Simulation summary

compound, symmetry, functional, result
Ca2CdI6, "P-31m, No. 162", HSE06+D3, lattice parameter a 7.683 angstrom; c-axis lattice parameter 7.158 angstrom; calculated density 4.329 g cm⁻³; mean nearest-neighbor separation 3.050 angstrom; average distance from Ca to its 6 nearest neighbors 3.136 angstrom
SrCuBiS3, Cmcm, DFT-HSE06, lattice parameter a 3.998 angstrom; b lattice parameter 13.04 angstrom; c-axis lattice parameter 10.46 angstrom; calculated density 5.558 g cm⁻³; mean nearest-neighbor separation 2.560 angstrom